First-principles data

We ran PBEsol on r2SCAN geometries on dissolved Rh in W in Im-3m (remark: the same calculation in r2SCAN missed its lab check on differences between solutes) and found that its activation energy for vacancy-mediated diffusion at equilibrium, referenced to the most stable site is 4.50 eV.